First-principles data

crystal & space group & functional & result \\
\hline
MoSCl & P$\bar{1}$ & rev-vdW-DF2 & mean atomic volume 19.4 Å³/atom \\
Sc2CF2 & Pmmn & r2SCAN+rVV10 & density ρ 3.61 g/cm³; decomposition energy (negative if stable) 66 meV per atom; cohesive energy E$_{c}$ 6.25 eV/atom \\
Cs3AuF6 & C2/m & r2SCAN & mean atomic volume 23.2 Å³/atom \\
Th$_{4}$U$_{3}$Tc$_{3}$ & P6$_{3}$mc & r2SCAN & formation energy per atom -0.06 eV/atom \\